## ordered Cd₀.₅Zn₀.₅Se [No. 26]
DFT (PBEsol) results
volume: 25.2 Å³ per atom

## Sc2VN3 [P-3m1]
r2SCAN+D3(BJ) results
volume: 10.1 Å³ per atom

## B₄N₃P [No. 8]
DFT (PBE) results
volume: 7.3 Å³ per atom

## Al₆S₇ [No. 11]
DFT (PBEsol) results
volume: 17.8 Å³ per atom

## BaPd₂NSb [No. 99]
DFT (PBEsol) results
volume: 20.6 Å³ per atom

## SnGeSe₃S [No. 1]
PET-OMat-S (machine-learned potential) results
volume: 31.2 Å³ per atom

## Cd₄Zn₂SeSTe₄ [No. 5]
DFT-LDA results
volume: 28.2 Å³ per atom

## Sn₂PbCdSeTe₃ [No. 47]
DFT (PBEsol) results
volume: 29.2 Å³ per atom